Computed values

Ti7MoC4 (R3m), neutral Ti_i, 24-atom simulation cell by r2SCAN-L → density of states within about 0.4 eV of the Fermi energy 0.624 states/eV per atom
Sc4RuCu2Zn (R-3m) by r2SCAN → density of states within about 0.4 eV of the Fermi energy 0.631 states/eV per atom
Li6LaCeBi4 (C2/m) by r2SCAN (remark: doubtful: it includes the strain energy of another functional's geometry) → ΔE_mix vs. P-3m1 Li3CeBi2 and P-3m1 Li3LaBi2 -0.213 meV/atom
Sr2RhPtN (P4/mmm) by revTPSS → density of states within about 0.4 eV of the Fermi energy 0.399 states/eV per atom
Ca3ZnAl3Ge2 (P-62m), neutral Zn_Ge, 27-atom host supercell, chemical potentials taken from the elemental phases by HSE06 (remark: doubtful: it includes the strain energy of another functional's geometry) → defect formation enthalpy ΔHf 1.03 eV
Sc2O (I41/amd) by HSE06 → density of states within about 0.2 eV of the Fermi energy 0.311 states/eV per atom
NbCo2 (10-10) (P63/mmc), 8.2 Å thick film by r2SCAN → magnetic moment per atom 1.22 μB/atom
B3N2As (P3m1), neutral B_As (site 2 of 2), 48-atom simulation cell by PBEsol → density of states within about 0.4 eV of the Fermi energy 0.086 states/eV per atom